An O atom (bonded to 4 In at 2.18 to 2.35 Å) in amorphous In-Ga oxide (In:Ga = 3:1) (defect-free, quenched sample 6) was studied in r²SCAN with semicore states (remark: such values missed their lab check; a learned potential made the glass; the sign means little, as η is near 1), where its NQCC C_Q for ¹⁷O equals 2.35 MHz.
N on O's site next to interstitial H in MgO (Fm-3m) (charge +1, Cs but nearly C3v symmetry, local vibrational mode: the 3rd highest of 3, a bend or wag of H across its bond to N) was studied in RPBE at r²SCAN's lattice, where its harmonic vibrational frequency equals 1037 1/cm.
Within rev-vdW-DF2, a bilayer of ZrSSe (S-Zr-Se from the bottom) on GaSe in AbbA CbA stacking (sites lettered from the bottom, anions in capitals, strained to a common lattice) (remark: not checked against measurements) is found to have a computed electronic band gap of 0.6 eV.
Within PBEsol on HSE06 geometries, the complex formed by a fluorine substitutional on oxygen and a lanthanum substitutional on zirconium in ordered Hf0.5Zr0.5O2 (Pc) (polar orthorhombic phase, Hf and Zr in alternate (001) planes, charge +1, spin 1/2, on the O site with 2 Hf and 1 Zr at a mean 2.11 Å, about C1 symmetry, nucleus: Zr with 7 O at 2.02 to 2.29 Å, 2.12 Å from the atom with the most spin) (remark: a lower, rearranged state exists; the isotropic part is numerically unsure by about 3 MHz; the isotropic part lacks core polarization) is found to have an isotropic component of the ⁹¹Zr hyperfine tensor of 11.4 MHz.
Within HSE06 hybrid DFT, the complex formed by a beryllium substitutional on boron and a carbon substitutional on nitrogen in h-boron nitride (P63/mmc) (at the measured lattice, charge 0, spin 1, about C2v symmetry, nucleus: B with 2 N at 1.42 to 1.44 Å and 1 C at 1.50 Å, 1.5 Å from the atom with the most spin, mean of 2 alike) (remark: the ground state is unsure) is found to have a ¹¹B nuclear quadrupole coupling eQV_zz/h of 3.84 MHz, an asymmetry of the EFG tensor of 0.22, a local spin population from Voronoi analysis of 0.051 electrons, an integrated s spin density inside the atomic PAW sphere of -0.003 electrons and an integrated p spin density inside the atomic PAW sphere of 0.012 electrons.
Within ωB97M-V/SMD//B3LYP-D4, the second transition-state structure of OH⁻-induced Si-C bond rupture in aqueous Si(CH3)(OH)2-CH3 (low-k OSG cluster) (3 further explicit waters, etchant at 1 mol/L, associative path; at this point: Si-C breaks and H transfer) is found to have a bond order (Wiberg) of the Si–C linkage to the departing fragment of 0.21, an IAO charge on the central Si atom of 1.77 e and an IAO charge on the leaving C of -1.07 e.
Within r2SCAN meta-GGA, an O atom (bonded to 1 In and 2 Ga; 2.65 Å from the defect) at an O vacancy holding two H (charge +2; as one H on metal and a hydroxyl; the missing O was bonded to 1 Ga and 3 Zn; nearest metals Zn at 1.9 Å, Zn at 2.0 Å, Zn at 2.3 Å, Ga at 3.1 Å and Zn at 3.4 Å) in amorphous In-Ga-Zn-O (In:Ga:Zn = 2:1:3) (remark: not checked against measurements; a learned potential made the glass; without the cell's charged background, about 0.2 eV higher per unit of positive charge; with the core hole its sign may differ) is found to have an O 1s BE shift (initial state only) vs. mean O BE of the defect-free film of -0.14 eV and an initial-state O 1s core-level shift (CLS) from the same atom's binding energy in the pristine structure of -0.23 eV.
Within r²SCAN+rVV10, ZrO2:Sc,Cl (antipolar Pbca, Sc = 6.25% of cations, Cl = 3.12% of anions) (stress-free, one quasi-random Zr30Sc2O62Cl2 cell) is found to have an ECN(Cl) of 3.2 and an average first-shell bond length of Cl of 2.507 Å.
Within rev-vdW-DF2//r²SCAN+rVV10, the reaction AlCl3(g) + H* → AlCl2* + HCl(g) (exchange with a surface group; the molecule's Cl atom bonds to the surface group's H atom, and the rest of the molecule stays on the surface) at a surface N adatom on H-terminated InN(0001)-(2×2) with N adatoms (1.30 nm² cell) (remark: not checked against measurements; a lower path may exist; the saddle may be that of another motion) is found to have a transition-state energy relative to the adsorbed state of 2.88 eV, a transition-state energy relative to the separated reactants of 0.03 eV, a reverse activation barrier measured from the adsorbed final state of 0.13 eV and an energetic span of the reaction path, desorption included (largest rise from any state to a later one) of 3.12 eV.
An O atom (in C5HCuF6O2; bonded to C and Cu; one of 2 alike) of the adsorbed product of the step Si-H* + Cu(hfac)2 → Si-Cu(hfac)* + Hhfac on silicon (100) surface in the 2×1 reconstruction with one hydrogen atom bonded to each dimer atom (coverage 0.85 per nm²) was studied in r²SCAN ΔSCF on r²SCAN+rVV10 geometries (remark: not checked against measurements; the product may have lower forms), where its ΔBE_initial(O 1s) vs. O bonded to 2 H in H2O(g) equals 0.59 eV.
RuCl4* dissociation to RuCl3* + Cl* on the Ru/Si termination of CsCl-type RuSi(110), Cl-precovered at 6.2 nm⁻² (0.97 nm² cell) was studied in r²SCAN+rVV10//rev-vdW-DF2 (remark: the same calculation in rev-vdW-DF2 missed its lab check on clean surfaces' barriers; the surface itself rearranges; the layer rearranges into a higher form than its reference, and a lower one may exist; an adsorbed state may be short-lived; the saddle has no imaginary mode on a rigid slab; the search may have missed a lower arrangement of the layer; may be bound too weakly, as this method favours another spin), where its energy barrier for the surface reaction from the adsorbed initial state equals 0.18 eV.
Within rev-vdW-DF2, a 5-atom Mo cluster on the bare m-ZrO2(-111) surface (lowest form found, unreacted with the surface) (remark: the same calculation in r2SCAN+rVV10 missed its lab check; rests on an intact structure that is metastable against reacting with the surface) is found to have an energy gain per atom on clustering of isolated adatoms (positive if clustering is favourable) of 2.52 eV and a dissociation energy for loss of one atom as an isolated adatom of 2.99 eV.
The complex formed by an oxygen substitutional on fluorine and an yttrium substitutional on calcium in fluorite calcium fluoride (in its lowest form at each charge) was studied in HSE06 hybrid DFT (remark: not checked against measurements), where its principal value of the isotropic elastic dipole tensor, P, for q = 0 (positive = expansive) equals 0.0 eV.
Within r²SCAN+rVV10, the band of the wag of OH2 bonded to Mg (mixed with the rock of OH2 bonded to Mg; skeletal bend at Si bonded to four O; one mode per cell) at the reacting site before the step Mg-O-H* + HfCl4 → Mg-O-HfCl3* + HCl (earlier: MgCp2 binds at O-H and loses Cp as CpH, then H2O replaces the grafted group's Cp with OH, releasing CpH) on hydroxylated α-cristobalite SiO2(101) (single silanols, 4.9 OH/nm²) (1.6 nm² cell) (remark: other bonds also changed, which the equation doesn't show) is found to have a fraction of the band's vibrational character from the assigned motion of 28 %.
interstitial Zn near the interface of amorphous SiO2 on amorphous InGaZnO4 (model 2) (0.7 Å into the amorphous SiO2 from interface 1, bonded to 4 O at charge +2, bonded to 4 O at charge 0) was studied in r2SCAN meta-GGA (remark: one site in one model; a metastable level in HSE06; includes a wider rearrangement of the stack; not converged with the cell's size; the same calculation in HSE06 missed its lab check), where its +1/0 trap level above the valence band edge of amorphous InGaZnO4 equals 1.15 eV.
Within r²SCAN+rVV10//rev-vdW-DF2, the reaction Si2H6* → 2 SiH3* on Ni/Si-terminated NiSi(111) precovered with 0.6 iPr-dad per nm² (1.54 nm² cell, iPr-dad: 1,4-diisopropyl-1,4-diazabutadiene) (remark: the same calculation in rev-vdW-DF2 missed its lab check on clean surfaces' barriers; the clean surface's value is doubtful; the clean surface's cell may differ in width) is found to have a transition-state destabilisation relative to the clean surface, both energies referenced to the gas (positive = less stable) of -0.07 eV.